DFT results

r2SCAN+rVV10 predicts that the reaction [C6H4N3]* + MoO2Cl2 → Cl* + [C6H4N3]MoO2Cl at a full inhibitor layer of benzotriazole (bound by benzotriazole + OH* → C6H4N3* + H2O; 2.1 per nm²), less one molecule per cell, on amorphous SiO2 with 4.1 OH per nm² (1.45 nm² cell) (remark: an unconfirmed saddle; one patch of a glass that a learned potential made; the reference layer relaxed to a lower form; the slab has a lower form) has a Bader charge of the reacting Si atom at the transition state of 3.27 e, a Bader charge of the reacting N atom at the transition state of -0.15 e, a Bader charge of the reacting Mo atom at the transition state of 2.52 e and a Bader charge of the reacting Cl atom at the transition state of -0.72 e.

r2SCAN+rVV10 predicts that the reaction [C2F3O2]* + HfCl4 → Cl* + [C2F3O2]HfCl3 at a full inhibitor layer of CF3COOH (bound by CF3COOH + NH2* → C2O2F3* + NH3; 3.4 per nm²), less one molecule per cell, on amorphous Si3N4 film surface with NH2 and NH site densities of 4.3 and 4.3 nm⁻², respectively (1.16 nm² periodic slab model) (remark: one patch of a glass that a learned potential made; the slab has a lower form) has a Bader charge of the reacting Si atom at the transition state of 3.05 e, a Bader charge of the reacting O atom at the transition state of -1.31 e, a Bader charge of the reacting Hf atom at the transition state of 2.49 e and a Bader charge of the reacting Cl atom at the transition state of -0.68 e.

r2SCAN+rVV10 gives the reaction PH2* → PH* + H* (decomposition of an adsorbed fragment; the group's H moves to a surface Si atom that is two bonds from its site) at two neighbouring atoms of a step's edge (Si-PH2 and bare Si) on otherwise H-terminated 4H-SiC(000-1) with bilayer steps (2.62 nm² simulation cell) a Bader charge of the reacting Si atom at the transition state of 2.42 e, a Bader charge of the reacting P atom at the transition state of -0.06 e and a Bader charge of the reacting H atom at the transition state of -0.28 e.

r2SCAN+rVV10 predicts that the reaction O-H* + SiMe3(NMe2) → O-SiMe3* + HNMe2 (SiMe3(NMe2) = (dimethylamino)trimethylsilane) on (0001) facet of wurtzite-type ZnO bearing 5.6 bridging hydroxyl (OH) groups per square nanometer (1.08 nm² periodic slab model) (remark: the polar slab has an unscreened field) has a Bader charge of the reacting Si atom at the transition state of 3.03 e and a Bader charge of the reacting N atom at the transition state of -1.24 e.

r2SCAN+rVV10 gives the reaction N-H* + Si(nPr)(OMe)3 → N-Si(nPr)(OMe)2* + MeOH (Si(nPr)(OMe)3 = trimethoxy(propyl)silane) on AlN(0001) with θ(NH2) = 0.75 and θ(NH3) = 0.25 per top-layer Al atom (1.00 nm² periodic slab model) (remark: the polar slab has an unscreened field) a Bader charge of the reacting Si atom at the transition state of 3.17 e and a Bader charge of the reacting O atom at the transition state of -1.24 e.

r2SCAN+rVV10 predicts that the reaction Cl* + SiH3* → SiH3Cl (ligand's removal by a reducing agent's fragment; following SiH3Cl → SiH3* + Cl*; the grafted Si is bonded to three Ru of the surface) on clean Ru(0001) (1.01 nm² simulation cell) (remark: other bonds change too) has a Bader charge of the reacting Si atom at the transition state of 1.43 e and a Bader charge of the reacting Cl atom at the transition state of -0.55 e.

r2SCAN+rVV10 predicts that the reaction O-[C4H12NSi]* + MoO2Cl2 → O-MoOCl2(O[C4H12NSi])* at a full inhibitor layer of bis(dimethylamino)dimethylsilane (bound by SiMe2(NMe2)2 + H* → SiC4H12N* + C2H7N; 2.0 per nm²) on a-TiO2 slab with 4.1 surface OH per nm² (1.46 nm² periodic slab model) (remark: one patch of a glass that a learned potential made) has a Bader charge of the reacting Si atom at the transition state of 3.08 e and a Bader charge of the reacting Mo atom at the transition state of 2.58 e.

r2SCAN+rVV10 predicts that the reaction O-[C4H12NSi]* + MoO2Cl2 → O-MoOCl2(O[C4H12NSi])* at a full inhibitor layer of bis(dimethylamino)dimethylsilane (bound by SiMe2(NMe2)2 + H* → SiC4H12N* + C2H7N; 2.3 per nm²), less one molecule per cell, on hydroxylated (-111) surface of monoclinic ZrO2, with 4.5 bridging OH groups per nm² (1.33 nm² periodic slab model) has a Bader charge of the reacting Si atom at the transition state of 3.08 e and a Bader charge of the reacting Mo atom at the transition state of 2.62 e.